First-principles data

InCdAgS₃ (Cm, monoclinic) was studied in PET-OMat-S (machine-learned potential), where its lowest ω_opt(Γ) (< 0 if imaginary) equals 34.58 cm⁻¹.
RuMo₂TiN₄ (P-3m1, trigonal) was studied in PBEsol, where its lowest ω_opt(Γ) (< 0 if imaginary) equals 65.61 cm⁻¹.